Within transition-state theory with Eckart tunneling on PW6B95-D3(BJ)//ωB97X-D3(BJ), the gas-phase reaction Mo(CO)5 + C6H5OH → MoH(OC6H5)(CO)5 (second reactant: a molecular model of a phenolic hydroxyl; surface modeled: an oxidised carbon mask, or a resist) (remark: not checked against measurements) is found to have a log10 of the rate constant in cm³ molecule⁻¹ s⁻¹ (100 °C, high-pressure limit) of -27.9, a log10 of the rate constant in cm³ molecule⁻¹ s⁻¹ (200 °C, high-pressure limit) of -25.2, a log10 of the rate constant in cm³ molecule⁻¹ s⁻¹ (300 °C, high-pressure limit) of -23.5 and a log10 of the rate constant in cm³ molecule⁻¹ s⁻¹ (400 °C, high-pressure limit) of -22.2. Within transition-state theory with Eckart tunneling on r2SCAN-D4//ωB97X-D3(BJ), the vapor-phase abstraction reaction of AlCl3 with hydrogen atoms producing AlCl2 and HCl is found to have a log10 of the rate constant in cm³ molecule⁻¹ s⁻¹ (100 °C, high-pressure limit) of -15.6, a log10 of the rate constant in cm³ molecule⁻¹ s⁻¹ (200 °C, high-pressure limit) of -14.4, a log10 of the rate constant in cm³ molecule⁻¹ s⁻¹ (300 °C, high-pressure limit) of -13.7 and a log10 of the rate constant in cm³ molecule⁻¹ s⁻¹ (400 °C, high-pressure limit) of -13.1. the vapor-phase oxidative addition (OA) step Pt(CH3)2(CO) + H2 → PtH2(CH3)2(CO) was studied in transition-state theory with Eckart tunneling on PBE0-D3(BJ)//ωB97X-D3(BJ) (remark: the same calculation in ωB97M-V missed its lab check on rates; needs a change of spin, so may be far slower; may be far slower at low pressure; a path in another spin may be far faster; strong spin-orbit coupling is left out), where its log10 of the rate constant in cm³ molecule⁻¹ s⁻¹ (100 °C, triplet path, high-pressure limit) equals -36.6, its log10 of the rate constant in cm³ molecule⁻¹ s⁻¹ (200 °C, triplet path, high-pressure limit) equals -31.2, its log10 of the rate constant in cm³ molecule⁻¹ s⁻¹ (300 °C, triplet path, high-pressure limit) equals -27.7 and its log10 of the rate constant in cm³ molecule⁻¹ s⁻¹ (400 °C, triplet path, high-pressure limit) equals -25.2. Within transition-state theory with Eckart tunneling on CCSD(T)//ωB97X-D3(BJ), the formation of MoH(BH2O)Cl3 from MoOCl3 and BH3 via gas-phase addition (remark: not checked against measurements; part of the path wasn't followed, so the barrier may be higher; overstated, as the saddle lies below the reactants; may be far slower at low pressure; its basis overbinds saddles with such heavy atoms, so the barrier is probably too low) is found to have a log10 of the rate constant in cm³ molecule⁻¹ s⁻¹ (100 °C, high-pressure limit) of -13.3, a log10 of the rate constant in cm³ molecule⁻¹ s⁻¹ (200 °C, high-pressure limit) of -13.4, a log10 of the rate constant in cm³ molecule⁻¹ s⁻¹ (300 °C, high-pressure limit) of -13.4 and a log10 of the rate constant in cm³ molecule⁻¹ s⁻¹ (400 °C, high-pressure limit) of -13.4. the gas-phase reaction SiCl3(CH2CH2CH3) + SiH3NHSiH3 → SiCl2(N(SiH3)2)(CH2CH2CH3) + HCl (second reactant: a molecular model of an imide bridge; surface modeled: silicon nitride) was studied in transition-state theory with Eckart tunneling on PW6B95-D3(BJ)//ωB97X-D3(BJ) (remark: not checked against measurements; part of the path wasn't followed, so the barrier may be higher), where its log10 of the rate constant in cm³ molecule⁻¹ s⁻¹ (100 °C, high-pressure limit) equals -26.9, its log10 of the rate constant in cm³ molecule⁻¹ s⁻¹ (200 °C, high-pressure limit) equals -24.7, its log10 of the rate constant in cm³ molecule⁻¹ s⁻¹ (300 °C, high-pressure limit) equals -23.2 and its log10 of the rate constant in cm³ molecule⁻¹ s⁻¹ (400 °C, high-pressure limit) equals -22.1. Within transition-state theory with Eckart tunneling on ωB97M-V//ωB97X-D3(BJ), the gas-phase reaction H2O + Si(OCH3)(OSiH3)3 → CH3OH + Si(OH)(OSiH3)3 (second reactant: a molecular model of a methoxy group; surface modeled: silica) (remark: not checked against measurements) is found to have a log10 of the rate constant in cm³ molecule⁻¹ s⁻¹ (100 °C, high-pressure limit) of -27.4, a log10 of the rate constant in cm³ molecule⁻¹ s⁻¹ (200 °C, high-pressure limit) of -24.8, a log10 of the rate constant in cm³ molecule⁻¹ s⁻¹ (300 °C, high-pressure limit) of -23.0 and a log10 of the rate constant in cm³ molecule⁻¹ s⁻¹ (400 °C, high-pressure limit) of -21.8. Within transition-state theory with Eckart tunneling on PW6B95-D3(BJ)//ωB97X-D3(BJ), the gas-phase protolysis WH2Cp2 + HI → WH2CpI + CpH (remark: the same calculation in ωB97M-V missed its lab check on rates) is found to have a log10 of the rate constant in cm³ molecule⁻¹ s⁻¹ (100 °C, high-pressure limit) of -25.6, a log10 of the rate constant in cm³ molecule⁻¹ s⁻¹ (200 °C, high-pressure limit) of -22.5, a log10 of the rate constant in cm³ molecule⁻¹ s⁻¹ (300 °C, high-pressure limit) of -20.9 and a log10 of the rate constant in cm³ molecule⁻¹ s⁻¹ (400 °C, high-pressure limit) of -19.7. Within transition-state theory with Eckart tunneling on r2SCAN-D4//ωB97X-D3(BJ), the gas-phase reaction Hf(CH3O)3Cp + cyclo[CH2SiH2CH2SiH2] → Hf(CH2SiH2CH2SiH2(cyclo[CHCHCHCHCH]))(CH3O)3 (second reactant: a molecular model of a carbosilane ring of two Si; surface modeled: a low-k organosilicate) (remark: not checked against measurements; another of the model's groups binds in the highest saddle, which may lie too low) is found to have a log10 of the rate constant in cm³ molecule⁻¹ s⁻¹ (100 °C, high-pressure limit) of -40.0, a log10 of the rate constant in cm³ molecule⁻¹ s⁻¹ (200 °C, high-pressure limit) of -35.0, a log10 of the rate constant in cm³ molecule⁻¹ s⁻¹ (300 °C, high-pressure limit) of -31.6 and a log10 of the rate constant in cm³ molecule⁻¹ s⁻¹ (400 °C, high-pressure limit) of -29.3.